With ωB97M-V/SMD//B3LYP-D4, we obtain for the aqueous cleavage of the Ge-O bond of GeH2(SiH3)-OH (a cluster model of SiGe) by HF (3 further explicit waters, etchant at 1 mol/L, associative path) (remark: this method missed its lab check) a ZPE correction to the activation free energy at 25 °C of 1.2 kJ mol⁻¹.